Computed values

We ran Boltzmann equation in the hybrid HSE06 on tondiite Cu3Mg(OH)6Cl2 (temperature: 300) (remark: without scattering by spins) and found that its Tr(κ_ph)/3 at 300 K at the HSE06 level is 6.3 W/mK, its HSE06-BTE phonon thermal conductivity at 300 K, minimised over all directions is 5.80 W/mK and its κ_ph anisotropy ratio (max/min, 300 K, HSE06-BTE) is 1.27. When indium monoantimonide (temperature: 300) is calculated with Boltzmann equation in the hybrid HSE06, the Tr(κ_ph)/3 at 300 K at the HSE06 level is 17.11 W/mK, the HSE06-BTE phonon thermal conductivity at 300 K, minimised over all directions is 17.11 W/mK, the κ_ph anisotropy ratio (max/min, 300 K, HSE06-BTE) is 1.00, the mean fractional phonon linewidth ⟨Γ/ω⟩ at T = 300 K from HSE06 is 0.9 % and the fractional contribution of the wave-like channel to κ_ph at T = 300 K (BTE, HSE06 force constants) is 0.60 %. Experimentally, it has a thermal conductivity of 0.17 W/(cm K) (273 K). We ran Boltzmann equation in the hybrid HSE06 on Rh2O3 (R-3c) (temperature: 300) and found that its Tr(κ_ph)/3 at 300 K at the HSE06 level is 82.72 W/mK, its HSE06-BTE phonon thermal conductivity at 300 K, minimised over all directions is 81.02 W/mK, its κ_ph anisotropy ratio (max/min, 300 K, HSE06-BTE) is 1.06, its mean fractional phonon linewidth ⟨Γ/ω⟩ at T = 300 K from HSE06 is 0.4 % and its fractional contribution of the wave-like channel to κ_ph at T = 300 K (BTE, HSE06 force constants) is 0.24 %. We ran Boltzmann equation in the hybrid HSE06 on Ni2Mn3O8 (R-3m) (temperature: 300) (remark: without scattering by spins) and found that its Tr(κ_ph)/3 at 300 K at the HSE06 level is 16.76 W/mK, its HSE06-BTE phonon thermal conductivity at 300 K, minimised over all directions is 7.89 W/mK and its κ_ph anisotropy ratio (max/min, 300 K, HSE06-BTE) is 2.69.